Task: estimate the r²SCAN+rVV10 with HSE06 band edges result for BaCu<sub>2</sub>O<sub>2</sub>(112) with a ZrB<sub>2</sub>(0001) overlayer (remark: this method failed a lab check: a barrier's change between two metals on one substrate).
Answer: n-type Schottky barrier height 0.485 eV and p-type Schottky barrier height 2.10 eV

Q: What does r²SCAN+rVV10 give for a BaCO<sub>3</sub>(001)/monoclinic BiVO<sub>4</sub>(11-1) junction?
A: The ideal work of separation (W<sub>sep</sub>) is 0.800 J m⁻², the minimum atom–atom distance between film and substrate is 2.64 Å and the interface dipole (ID) is -1.74 eV.

Task: estimate the r²SCAN+rVV10 result for an Ag(100)/IrP<sub>3</sub>(100) junction.
Answer: minimum atom–atom distance between film and substrate 2.49 Å and interface dipole (ID) -0.841 eV

Task: estimate the r²SCAN+rVV10 with HSE06 band edges result for MnO(100) with a Mo<sub>3</sub>B<sub>2</sub>(100) overlayer (remark: this method failed a lab check: a barrier's change between two metals on one substrate).
Answer: n-type Schottky barrier height 1.70 eV and p-type Schottky barrier height 1.31 eV

Q: What does r²SCAN+rVV10 give for Fm-3m CoO(100) on R-3m CuCrO2(1-102)?
A: The ideal work of separation (W<sub>sep</sub>) is 2.07 J m⁻², the minimum atom–atom distance between film and substrate is 1.97 Å and the interface dipole (ID) is -0.589 eV.

Task: estimate the r²SCAN+rVV10 result for a Ra(110)/MgPd(110) junction.
Answer: ideal work of separation (W<sub>sep</sub>) 1.37 J m⁻², minimum atom–atom distance between film and substrate 3.08 Å and work function of Ra minus that of MgPd -1.83 eV

Task: estimate the r²SCAN+rVV10 with HSE06 band edges result for PoO<sub>2</sub>(111) with an Au(111) overlayer (remark: this method failed a lab check: a barrier's change between two metals on one substrate).
Answer: p-type Schottky barrier height 1.89 eV

Q: What does a dielectric-dependent hybrid+SOC give for the β-Ga<sub>2</sub>O<sub>3</sub>/β-AlGaO<sub>3</sub> heterojunction on β-Ga<sub>2</sub>O<sub>3</sub>(010) (remark: this method failed a lab check: barrier for holes)?
A: The valence band lineup (β-Ga<sub>2</sub>O<sub>3</sub> measured from β-AlGaO<sub>3</sub>) is 0.0169 eV.

Q: What does r²SCAN+rVV10 with HSE06 band edges give for P63/m Si3N4(0001) on Fm-3m K2O(111)?
A: The valence band lineup (Si<sub>3</sub>N<sub>4</sub> measured from K<sub>2</sub>O) is 3.15 eV and the conduction band lineup (Si<sub>3</sub>N<sub>4</sub> measured from K<sub>2</sub>O) is 5.73 eV.

Q: What does r²SCAN+rVV10 with HSE06 band edges give for Si<sub>2</sub>N<sub>2</sub>O(110)/rhombohedral Al<sub>2</sub>O<sub>3</sub>(01-12)?
A: The valence band lineup (Si<sub>2</sub>N<sub>2</sub>O measured from Al<sub>2</sub>O<sub>3</sub>) is 1.37 eV and the conduction band lineup (Si<sub>2</sub>N<sub>2</sub>O measured from Al<sub>2</sub>O<sub>3</sub>) is -0.180 eV.

Task: estimate the r²SCAN+rVV10 result for a TaC(100)/Rb<sub>2</sub>O(100) junction (remark: this method failed a lab check: work of separation).
Answer: ideal work of separation (W<sub>sep</sub>) 0.415 J m⁻²

Task: estimate the r²SCAN+rVV10 with HSE06 band edges result for a vertical BiOCl/SnSb<sub>2</sub>Te<sub>4</sub> heterostructure of monolayers (remark: this method failed a lab check: barrier for holes).
Answer: valence band lineup (SnSb<sub>2</sub>Te<sub>4</sub> measured from BiOCl) 3.17 eV

Task: estimate the an optimally tuned hybrid (PBE-based, with a spin-orbit correction) result for Mg<sub>2</sub>ZnAs<sub>2</sub> (space group P3m1).
Answer: computed lowest direct band gap minus fundamental band gap from the optimally tuned hybrid 0.29 eV

Q: What does r²SCAN+rVV10 with HSE06 band edges give for SnSe2 on HfNBr?
A: The conduction band lineup (SnSe<sub>2</sub> measured from HfNBr) is -1.04 eV.

Task: estimate the r²SCAN+rVV10 with HSE06 band edges result for tetragonal ZrO<sub>2</sub>(001)/CaWO<sub>4</sub>(001).
Answer: valence band lineup (ZrO<sub>2</sub> measured from CaWO<sub>4</sub>) 0.0161 eV and conduction band lineup (ZrO<sub>2</sub> measured from CaWO<sub>4</sub>) 0.127 eV

Q: What does r²SCAN+rVV10 give for an YPt<sub>3</sub>(100)/Ag<sub>2</sub>SiS<sub>3</sub>(001) junction?
A: The minimum atom–atom distance between film and substrate is 2.43 Å.

Task: estimate the r²SCAN+rVV10 result for a TaIr<sub>3</sub>(100)/TiTe<sub>2</sub>(0001) junction.
Answer: ideal work of separation (W<sub>sep</sub>) 1.92 J m⁻², minimum atom–atom distance between film and substrate 2.56 Å and work function of TaIr<sub>3</sub> minus that of TiTe<sub>2</sub> 0.182 eV

Task: estimate the r²SCAN+rVV10 with HSE06 band edges result for BiNbO<sub>4</sub>(010)/PdF<sub>4</sub>(100).
Answer: valence band lineup (BiNbO<sub>4</sub> measured from PdF<sub>4</sub>) 1.13 eV and conduction band lineup (BiNbO<sub>4</sub> measured from PdF<sub>4</sub>) 2.32 eV

Task: estimate the r²SCAN+rVV10 with HSE06 band edges result for Sb(0001) on KBr(110) (rock salt structure).
Answer: n-type Schottky barrier height 3.24 eV

Task: estimate the r²SCAN+rVV10 result for a ZrTe<sub>2</sub>(0001)/RbAlF<sub>4</sub>(100) junction, fit 2.
Answer: minimum atom–atom distance between film and substrate 3.16 Å and interface dipole (ID) 0.131 eV

Q: What does r²SCAN+rVV10 give for a CoSi(110)/BaHBr(001) junction, fit 2 (remark: this method failed a lab check: work of separation)?
A: The ideal work of separation (W<sub>sep</sub>) is 0.274 J m⁻².

Q: What does r²SCAN+rVV10 with HSE06 band edges give for Cs<sub>2</sub>PbCl<sub>6</sub>(110)/CuCl(110)?
A: The valence band lineup (Cs<sub>2</sub>PbCl<sub>6</sub> measured from CuCl) is -0.910 eV and the conduction band lineup (Cs<sub>2</sub>PbCl<sub>6</sub> measured from CuCl) is -0.850 eV.

Task: estimate the r²SCAN result for YMoN<sub>3</sub> (space group C2/c).
Answer: crystallographic density D<sub>x</sub> 5.06 g/cm³, signed distance to the hull of all other phases (positive above) -63 meV per atom and cohesive energy of the solid 5.94 eV per atom

Q: What does r²SCAN+rVV10 give for a Na(110)/CuInTe<sub>2</sub>(110) junction (remark: this method failed a lab check: work of separation)?
A: The ideal work of separation (W<sub>sep</sub>) is 1.03 J m⁻².

Q: What does r²SCAN+rVV10 with HSE06 band edges give for NdPO<sub>4</sub>(010)/CaF<sub>2</sub>(111) (remark: 4f levels left out)?
A: The valence band lineup (NdPO<sub>4</sub> measured from CaF<sub>2</sub>) is 2.17 eV and the conduction band lineup (NdPO<sub>4</sub> measured from CaF<sub>2</sub>) is 0.190 eV.

Task: estimate the r²SCAN+rVV10 with HSE06 band edges result for BeTe(110)/CdZnTe<sub>2</sub>(100) [zincblende (110)].
Answer: valence band lineup (BeTe measured from CdZnTe<sub>2</sub>) -0.0797 eV and conduction band lineup (BeTe measured from CdZnTe<sub>2</sub>) 0.775 eV

Task: estimate the r²SCAN+rVV10 result for P6/mmm ZrB2(10-11) on F-43m ZnSe(110) (remark: this method failed a lab check: work of separation).
Answer: ideal work of separation (W<sub>sep</sub>) 1.45 J m⁻²

Q: What does r²SCAN+rVV10 give for a Cu(111)/CrB(111) junction?
A: The ideal work of separation (W<sub>sep</sub>) is 3.44 J m⁻², the minimum atom–atom distance between film and substrate is 1.97 Å and the work function of Cu minus that of CrB is -0.175 eV.

Q: What does r²SCAN+rVV10 give for an AuSn(10-10)/YGa<sub>2</sub>(10-11) junction?
A: The ideal work of separation (W<sub>sep</sub>) is 1.75 J m⁻², the minimum atom–atom distance between film and substrate is 2.49 Å and the work function of AuSn minus that of YGa<sub>2</sub> is 0.205 eV.

Q: What does r²SCAN+rVV10 give for a TiAl(001)/CeO<sub>2</sub>(111) junction?
A: The minimum atom–atom distance between film and substrate is 1.86 Å and the interface dipole (ID) is 0.209 eV.

Q: What does r²SCAN+rVV10 with HSE06 band edges give for GdTaO<sub>4</sub>(010)/SnSb<sub>2</sub>Te<sub>4</sub>(0001) (remark: 4f levels left out)?
A: The valence band lineup (GdTaO<sub>4</sub> measured from SnSb<sub>2</sub>Te<sub>4</sub>) is -3.39 eV and the conduction band lineup (GdTaO<sub>4</sub> measured from SnSb<sub>2</sub>Te<sub>4</sub>) is 1.99 eV.

Q: What does GGA-PBEsol give for MnNi<sub>12</sub>Sb<sub>3</sub> (space group P4/mmm)?
A: The shear modulus μ is 83 GPa and the modulus of elasticity in tension is 219 GPa.